Calculated properties

HSE06 hybrid DFT predicts that RbKCdS2 (space group I-4m2) has a calculated minimum direct band gap of 2.030 eV.
DFT (PBEsol) predicts that AuGaSe$_{2}$ (space group P4$_{2}$/m, No. 84) has a B$_{0}$ of 10 GPa.
DFT (PBEsol) gives Sr$_{4}$AsBiO (space group I4mm, No. 107) a modulus of rigidity (Hill average) of 28.33 GPa, a Young's modulus (Voigt–Reuss–Hill average) of 69.67 GPa, a C$_{11}$ of 87.24 GPa, a C$_{12}$ of 25.65 GPa and a C$_{13}$ of 22.28 GPa.
r2SCAN meta-GGA gives Lu$_{10}$CuAu (space group I4/mmm, No. 139) (under uniaxial strain of +1.2% in the [001] direction) a unit-cell edge length a of 4.811 Å, a unit-cell parameter c of 27.68 Å, a crystallographic density D$_{x}$ of 10.42 g/cm^3, a mean distance to the closest neighbouring atom of 3.187 Å, a minimum distance from Au to its nearest neighbors of 2.972 Å and a maximum first-shell Au–neighbour separation r$_{max}$ of 2.972 Å.
HSE06 hybrid DFT gives ZrGeO4 (space group Cmmm) (-0.75% uniaxial strain along [100]) a calculated energy gap of 3.11 eV.
r2SCAN meta-GGA gives LaYO$_{3}$ (lanthanum yttriate) (space group P$\bar{6}$m2, No. 187) a static ε$_{r}$ of 13.9. Measurements on LaYO3 (Pnma) find a static permittivity of 29 (film, La2O3 and Y2O3 combined 1:1).
r2SCAN meta-GGA predicts that ScNbAl$_{4}$ (space group F$\bar{4}$3m, No. 216) has a volume of 16.7 Å^3/atom.
PET-OMat-S+D3(BJ) (machine-learned potential) predicts that AgZn2InSe4 (space group I-42m) (-1.5% biaxial strain in the (001) plane) has a volume of 24.9 Å^3/atom.
PET-OMAD-S (machine-learned potential) gives GaB$_{3}$N$_{4}$ (space group P$\bar{4}$3m, No. 215) a modulus of rigidity (Hill average) of 227.8 GPa, a Young's modulus (Voigt–Reuss–Hill average) of 548.1 GPa, a highest Γ-point phonon frequency of the simulation cell of 1031 cm^-1, a mixing energy relative to BN and GaN in the F$\bar{4}$3m structure of 326.3 meV per atom, a Poisson's ratio from the Hill-averaged bulk and shear moduli of 0.203 and an empirically estimated Vickers hardness of 34.40 GPa.
HSE06+D3 gives Bi$_{2}$OS$_{2}$ (space group P4/nmm, No. 129) (+3% equibiaxial strain in (110), other strain components zero) (remark: without LO-TO splitting) a highest optical phonon frequency at Γ of 481 cm^-1.
DFT-LDA gives Mo$_{2}$Cr$_{3}$Fe (space group R$\bar{3}$m, No. 166) (at 8 GPa) a volume of 11.8 Å^3/atom.
HSE06+D3 gives Al$_{2}$TeS$_{4}$ (space group C2/m, No. 12) a volume of 24.3 Å^3/atom.
SevenNet-l3i5 (machine-learned potential) predicts that Sr$_{2}$PbO$_{4}$ (strontium orthoplumbate) (space group I4/mmm, No. 139) has a B$_{0}$ of 96 GPa.
GAM gives ordered Ge$_{0.125}$Si$_{0.875}$ (space group Pmm2, No. 25) (under uniaxial strain of +3% in the [001] direction) a volume of 20.7 Å^3/atom.
r2SCAN meta-GGA gives LuScN$_{2}$ (space group R3m, No. 160) a crystallographic density D$_{x}$ of 8.350 g/cm^3, a mean distance to the closest neighbouring atom of 2.303 Å, a unit-cell edge length a of 3.268 Å, a unit-cell parameter c of 63.98 Å and a mean distance between the lutetium site and the 6 closest atoms of 2.337 Å.
DFT (PBEsol) gives Ba$_{2}$Y$_{2}$O$_{5}$ (space group Ima2, No. 46) a B$_{0}$ of 90 GPa.